compound & symmetry & theory & result \\
\hline
rhombohedral Tm$_{3}$Pt$_{4}$ & #148 & DFT-r2SCAN & mean atoms-in-molecules (AIM) charge on Tm 1.73 e; mean atoms-in-molecules (AIM) charge on Pt -1.29 e \\
orthorhombic SrCoN$_{3}$ & #63 & DFT-r2SCAN & mean atoms-in-molecules (AIM) charge on Sr 1.55 e; mean atoms-in-molecules (AIM) charge on Co 0.96 e; mean atoms-in-molecules (AIM) charge on N -0.84 e \\